DFT results

When a Zn atom (bonded to 5 O; to 4 O without the defect; 3.49 Å from the defect) at interstitial H (charge -1; as a hydroxyl; nearest metals Zn at 2.5 Å, Ga at 2.8 Å, In at 2.9 Å, Zn at 3.0 Å and Ga at 3.1 Å) in melt-quenched amorphous InGaZnO₄ (quench rate 270 K/ps) is calculated with r²SCAN (remark: not checked against measurements; a learned potential made the glass; metals trap two of the electrons, and in HSE06 such forms are almost never as stable as charge +1; includes a lasting rearrangement of the glass; without the cell's charged background, about 0.2 eV higher per unit of positive charge; with the core hole its sign may differ), the initial-state ΔBE(Zn 1s) vs. the Zn mean in the defect-free film is -0.52 eV and the ΔEB(Zn 1s, initial state) with respect to the same site in the defect-free cell is -0.75 eV.
We ran r²SCAN on a Zn atom (bonded to 4 O; to 5 O without the defect; 2.87 Å from the defect) at interstitial H (charge -1; as H on metal; nearest metals Zn at 1.7 Å, Zn at 1.7 Å, Zn at 2.9 Å, Ga at 3.0 Å and Zn at 3.3 Å) in In-Ga-Zn oxide (amorphous, 1:3:6 metal atomic ratio) (remark: not checked against measurements; a learned potential made the glass; usually not the lowest form at this charge; includes a lasting rearrangement of the glass; without the cell's charged background, about 0.2 eV higher per unit of positive charge; with the core hole its sign may differ) and found that its initial-state ΔBE(Zn 1s) vs. the Zn mean in the defect-free film is 0.08 eV and its ΔEB(Zn 1s, initial state) with respect to the same site in the defect-free cell is 0.14 eV.
When a Zn atom (bonded to 4 O; 3.58 Å from the defect) at an O vacancy (charge +2; the missing O was bonded to 1 In and 3 Zn; nearest metals Zn at 2.0 Å, Zn at 2.0 Å, Zn at 2.3 Å, In at 2.4 Å and In at 3.3 Å) in In-Ga-Zn oxide (amorphous, 1:1:2 metal atomic ratio) is calculated with r²SCAN (remark: not checked against measurements; a learned potential made the glass; includes a lasting rearrangement of the glass; without the cell's charged background, about 0.2 eV higher per unit of positive charge; with the core hole its sign may differ), the initial-state ΔBE(Zn 1s) vs. the Zn mean in the defect-free film is -0.04 eV and the ΔEB(Zn 1s, initial state) with respect to the same site in the defect-free cell is 0.26 eV.
We ran r²SCAN on a Zn atom (neighbours O at 1.94, 1.98 and 2.11 Å; H at 1.63 Å; nearest metal Ga at 3.00 Å; 1.63 Å from the defect) at an O vacancy holding one H (charge -1; as H on metal; the missing O was bonded to 1 In, 1 Ga and 2 Zn; nearest metals Ga at 1.5 Å, Zn at 1.9 Å, Zn at 2.6 Å, In at 2.7 Å and Ga at 3.6 Å) in In-Ga-Zn oxide (amorphous, 1:3:2 metal atomic ratio) (remark: not checked against measurements; a learned potential made the glass; it may ionize in a larger cell; metals trap two of the electrons, and in HSE06 such forms are almost never as stable as charge +1; without the cell's charged background, about 0.2 eV higher per unit of positive charge; with the core hole its sign may differ) and found that its initial-state ΔBE(Zn 1s) vs. the Zn mean in the defect-free film is 0.46 eV and its ΔEB(Zn 1s, initial state) with respect to the same site in the defect-free cell is 0.17 eV.
When a Zn atom (bonded to 4 O; 2.28 Å from the defect) at an O vacancy holding two H (charge +2; as one H on metal and a hydroxyl; the missing O was bonded to 1 In and 3 Zn; nearest metals Zn at 1.8 Å, In at 2.0 Å, Zn at 2.4 Å, Zn at 2.4 Å and In at 3.6 Å) in In-Ga-Zn oxide (amorphous, 5:1:6 metal atomic ratio) is calculated with r²SCAN (remark: not checked against measurements; a learned potential made the glass; includes a lasting rearrangement of the glass; without the cell's charged background, about 0.2 eV higher per unit of positive charge; with the core hole its sign may differ), the initial-state ΔBE(Zn 1s) vs. the Zn mean in the defect-free film is 0.33 eV and the ΔEB(Zn 1s, initial state) with respect to the same site in the defect-free cell is 0.34 eV.
We ran r²SCAN on a Zn atom (bonded to 4 O; to 5 O without the defect; 3.51 Å from the defect) at interstitial H (charge +1; as a hydroxyl; nearest metals Zn at 2.2 Å, Zn at 2.3 Å, In at 2.4 Å, Zn at 2.8 Å and In at 2.9 Å) in amorphous In-Zn mixed oxide with a molar In-to-Zn ratio of 1:1 (remark: not checked against measurements; a learned potential made the glass; without the cell's charged background, about 0.2 eV higher per unit of positive charge; with the core hole its sign may differ) and found that its initial-state ΔBE(Zn 1s) vs. the Zn mean in the defect-free film is -0.04 eV and its ΔEB(Zn 1s, initial state) with respect to the same site in the defect-free cell is 0.25 eV.
When a Zn atom (bonded to 4 O; 3.63 Å from the defect) at an O vacancy holding one H (charge -1; as H on metal; the missing O was bonded to 2 In and 2 Zn; nearest metals Zn at 1.9 Å, Zn at 2.0 Å, In at 2.2 Å, In at 2.4 Å and Zn at 3.3 Å) in amorphous In-Zn mixed oxide with a molar In-to-Zn ratio of 1:2 is calculated with r²SCAN (remark: not checked against measurements; a learned potential made the glass; it may ionize in a larger cell; metals trap two of the electrons, and in HSE06 such forms are almost never as stable as charge +1; without the cell's charged background, about 0.2 eV higher per unit of positive charge; with the core hole its sign may differ), the initial-state ΔBE(Zn 1s) vs. the Zn mean in the defect-free film is 0.03 eV and the ΔEB(Zn 1s, initial state) with respect to the same site in the defect-free cell is 0.06 eV.
We ran r²SCAN on a Zn atom (neighbours O at 1.91, 1.96 and 2.02 Å; H at 1.65 Å; nearest metal Zn at 3.01 Å; 1.65 Å from the defect) at an O vacancy holding two H (charge 0; as two H on metals; the missing O was bonded to 4 Zn; nearest metals Zn at 1.9 Å, Zn at 2.0 Å, Zn at 2.1 Å, Zn at 2.1 Å and Zn at 3.7 Å) in In-Ga-Zn oxide (amorphous, 1:1:4 metal atomic ratio) (remark: not checked against measurements; a learned potential made the glass; includes a lasting rearrangement of the glass; with the core hole its sign may differ) and found that its initial-state ΔBE(Zn 1s) vs. the Zn mean in the defect-free film is 0.13 eV and its ΔEB(Zn 1s, initial state) with respect to the same site in the defect-free cell is 0.30 eV.
We ran r²SCAN on a Zn atom (neighbours O at 1.88, 1.89 and 1.93 Å; nearest metal Ga at 2.91 Å; 2.44 Å from the defect) at interstitial H (charge +1; as a hydroxyl; nearest metals Ga at 2.4 Å, Zn at 2.4 Å, Zn at 2.4 Å, Zn at 2.7 Å and Zn at 2.9 Å) in amorphous Ga-Zn oxide (Ga:Zn = 1:2) (remark: not checked against measurements; a learned potential made the glass; includes a lasting rearrangement of the glass; without the cell's charged background, about 0.2 eV higher per unit of positive charge; with the core hole its sign may differ) and found that its initial-state ΔBE(Zn 1s) vs. the Zn mean in the defect-free film is 1.21 eV and its ΔEB(Zn 1s, initial state) with respect to the same site in the defect-free cell is 1.01 eV.
When a Zn atom (bonded to 4 O; 2.60 Å from the defect) at interstitial H (charge -1; as a hydroxyl; nearest metals Zn at 2.6 Å, In at 2.7 Å, In at 2.8 Å, Zn at 2.9 Å and Zn at 2.9 Å) in amorphous In-Zn oxide (In:Zn = 1:3) is calculated with r²SCAN (remark: not checked against measurements; a learned potential made the glass; it may ionize in a larger cell; metals trap two of the electrons, and in HSE06 such forms are almost never as stable as charge +1; without the cell's charged background, about 0.2 eV higher per unit of positive charge; with the core hole its sign may differ), the initial-state ΔBE(Zn 1s) vs. the Zn mean in the defect-free film is -0.28 eV and the ΔEB(Zn 1s, initial state) with respect to the same site in the defect-free cell is -0.12 eV.
We ran r²SCAN on a Zn atom (bonded to 5 O; 3.84 Å from the defect) at an O vacancy holding two H (charge +2; as one H on metal and a hydroxyl; the missing O was bonded to 1 In and 3 Zn; nearest metals Zn at 1.9 Å, Zn at 2.2 Å, In at 2.3 Å, Zn at 2.8 Å and Zn at 3.1 Å) in amorphous In-Zn mixed oxide with a molar In-to-Zn ratio of 1:5 (remark: not checked against measurements; a learned potential made the glass; without the cell's charged background, about 0.2 eV higher per unit of positive charge; with the core hole its sign may differ) and found that its initial-state ΔBE(Zn 1s) vs. the Zn mean in the defect-free film is -0.31 eV and its ΔEB(Zn 1s, initial state) with respect to the same site in the defect-free cell is 0.10 eV.
When a Zn atom (bonded to 5 O; 2.31 Å from the defect) at interstitial H (charge -1; as a hydroxyl; nearest metals Zn at 2.3 Å, Zn at 2.3 Å, Zn at 2.5 Å, In at 2.7 Å and In at 3.1 Å) in In-Ga-Zn oxide (amorphous, 4:2:3 metal atomic ratio) is calculated with r²SCAN (remark: not checked against measurements; a learned potential made the glass; it may ionize in a larger cell; metals trap two of the electrons, and in HSE06 such forms are almost never as stable as charge +1; without the cell's charged background, about 0.2 eV higher per unit of positive charge; with the core hole its sign may differ), the initial-state ΔBE(Zn 1s) vs. the Zn mean in the defect-free film is -0.29 eV and the ΔEB(Zn 1s, initial state) with respect to the same site in the defect-free cell is 0.24 eV.
When a Zn atom (bonded to 4 O; 3.27 Å from the defect) at interstitial H (charge +1; as a hydroxyl; nearest metals Zn at 2.6 Å, In at 2.8 Å, Zn at 2.8 Å, In at 2.9 Å and Ga at 3.0 Å) in In-Ga-Zn oxide (amorphous, 5:1:3 metal atomic ratio) is calculated with r²SCAN (remark: not checked against measurements; a learned potential made the glass; includes a lasting rearrangement of the glass; without the cell's charged background, about 0.2 eV higher per unit of positive charge; with the core hole its sign may differ), the initial-state ΔBE(Zn 1s) vs. the Zn mean in the defect-free film is 0.36 eV and the ΔEB(Zn 1s, initial state) with respect to the same site in the defect-free cell is 0.18 eV.
We ran r²SCAN on a Zn atom (bonded to 5 O; to 4 O without the defect; 2.77 Å from the defect) at interstitial H (charge +1; as a hydroxyl; nearest metals Ga at 2.5 Å, In at 2.6 Å, In at 2.6 Å, Zn at 2.8 Å and In at 2.9 Å) in In-Ga-Zn oxide (amorphous, 2:1:1 metal atomic ratio) (remark: not checked against measurements; a learned potential made the glass; without the cell's charged background, about 0.2 eV higher per unit of positive charge; with the core hole its sign may differ) and found that its initial-state ΔBE(Zn 1s) vs. the Zn mean in the defect-free film is 0.01 eV and its ΔEB(Zn 1s, initial state) with respect to the same site in the defect-free cell is -0.18 eV.
When a Zn atom (bonded to 4 O; 3.82 Å from the defect) at interstitial H (charge -1; as H on metal; nearest metals Zn at 1.9 Å, In at 1.9 Å, In at 2.1 Å, In at 3.2 Å and In at 3.3 Å) in amorphous In-Ga-Zn oxide (In:Ga:Zn = 2:2:1) is calculated with r²SCAN (remark: not checked against measurements; a learned potential made the glass; usually not the lowest form at this charge; without the cell's charged background, about 0.2 eV higher per unit of positive charge; with the core hole its sign may differ), the initial-state ΔBE(Zn 1s) vs. the Zn mean in the defect-free film is -0.35 eV and the ΔEB(Zn 1s, initial state) with respect to the same site in the defect-free cell is 0.02 eV.
When a Zn atom (bonded to 4 O; 3.45 Å from the defect) at an O vacancy holding one H (charge -1; as H on metal; the missing O was bonded to 3 Ga; nearest metals Ga at 1.4 Å, Ga at 1.6 Å, Ga at 2.2 Å, Ga at 3.4 Å and Zn at 3.4 Å) in amorphous Ga-Zn oxide (Ga:Zn = 2:1) is calculated with r²SCAN (remark: not checked against measurements; a learned potential made the glass; metals trap two of the electrons, and in HSE06 such forms are almost never as stable as charge +1; without the cell's charged background, about 0.2 eV higher per unit of positive charge; with the core hole its sign may differ), the initial-state ΔBE(Zn 1s) vs. the Zn mean in the defect-free film is -0.28 eV and the ΔEB(Zn 1s, initial state) with respect to the same site in the defect-free cell is -0.36 eV.